Simulation summary

According to ωB97M-V//r2SCAN+rVV10 with a CCSD(T) cluster correction, the etch step (*N)2(*NH)Si(NH2) + HF(g) + H2O(g) → (*N)2SiF(NH2)···*NH2 + H2O(g) (HF adding across the Si-N back bond (to *NH), with H2O as the proton's relay) on Si₃N₄(0001) (β phase) covered by NH₂ at 6.0 per nm² and NH at 6.0 per nm² (lateral cell area of 1.50 nm²) (remark: r2SCAN+rVV10 missed its lab check on barriers; a better way to the gas may need less; a lower path may exist) has an overall barrier (largest rise from any state to a later one, desorption included) of 2.04 eV.

According to HSE06 on r2SCAN geometries, an In atom (bonded to 6 O at 2.13 to 2.35 Å) (the lower in coupling of 2 such) in amorphous In-Ga-Zn oxide (In:Ga:Zn = 4:1:1) (defect-free, quenched sample 5) (remark: such values missed their lab check, which had only other elements; a learned potential made the glass; the sign means little, as η is near 1) has a quadrupole coupling C_Q of ¹¹⁵In of 202 MHz.

According to DFT-r2SCAN, an Y atom occupying a Zr lattice site (YZr) in orthorhombic zirconium disilicide (Cmcm, orthorhombic) has a Bader charge of Y of 1.47 e, a magnetic moment of Y of 0 μB, a relaxation volume of 7.6 Å³ and a shortest Y-Si distance of 2.77 Å.

According to ωB97M-V/SMD//B3LYP-D4, the intermediate in the aqueous oxidation of the Si-P bond of Si(OH)3-PH2 (a cluster model of phosphorus-doped silicon) by H2O2 (3 further explicit waters, etchant at 1 mol/L, multistep oxidation; at this point: adduct) has a Si-P Wiberg bond order (bond to the leaving group) of 0.80, an intrinsic atomic orbital charge on the central Si of 1.63 e and an intrinsic atomic orbital charge on the leaving P of -0.24 e.